{"formula": "tetragonal Nb₅Ba₂O₉", "sg": "P4/mmm", "xc": "r2SCAN meta-GGA", "strain at the best match to SrTiO3(001) that keeps its symmetry [%]": 6.5, "smallest cell that fits SrTiO3(001) within 2% [Å²]": 137, "strain at the best simple match to SrTiO3(001) that keeps its symmetry [%]": 6.54, "strain at the best simple match to SrTiO3(001) [%]": 6.5}